Simulation summary

Formula	System	Method	Remark	⁷¹Ga quadrupole coupling constant (C_Q) [MHz]
amorphous InGaO_x (In/Ga = 1/1)	Ga atom (bonded to 4 O; 3.12 Å from the defect) at interstitial H (charge -1; as a hydroxyl; nearest metals Ga at 2.6 Å, In at 2.6 Å, In at 2.6 Å, Ga at 3.1 Å and In at 3.2 Å)	HSE06 on r²SCAN geometries	such values missed their lab check; a learned potential made the glass; it may ionize in a larger cell; metals trap two of the electrons, and in HSE06 such forms are almost never as stable as charge +1; includes a lasting rearrangement of the glass	19.1
amorphous InGaO_x (In/Ga = 1/2)	Ga atom (bonded to 4 O; 3.44 Å from the defect) at an O vacancy holding one H (charge -1; as H on metal; the missing O was bonded to 2 In and 1 Ga; nearest metals In at 1.6 Å, Ga at 1.8 Å, In at 2.5 Å, Ga at 3.1 Å and Ga at 3.3 Å)	LAK on r²SCAN geometries	such values missed their lab check; a learned potential made the glass; metals trap two of the electrons, and in HSE06 such forms are almost never as stable as charge +1	17.2
amorphous mixed oxide of indium, gallium and zinc in the atomic proportions 1:3:6	Ga atom (bonded to 4 O; 3.20 Å from the defect) at an O vacancy holding two H (charge +2; as one H on metal and a hydroxyl; the missing O was bonded to 4 Zn; nearest metals Zn at 1.8 Å, Zn at 2.1 Å, Zn at 2.7 Å, Zn at 2.9 Å and Ga at 3.5 Å)	LAK on r²SCAN geometries	such values missed their lab check; a learned potential made the glass	-15.8
amorphous Ga2O3 (a-Ga2O3)	Ga atom (bonded to 5 O; 3.77 Å from the defect) at an O vacancy holding one H (charge +1; as H on metal; the missing O was bonded to 3 Ga; nearest metals Ga at 2.0 Å, Ga at 2.0 Å, Ga at 2.2 Å, Ga at 3.1 Å and Ga at 3.3 Å)	HSE06 on r²SCAN geometries	such values missed their lab check; a learned potential made the glass	29.7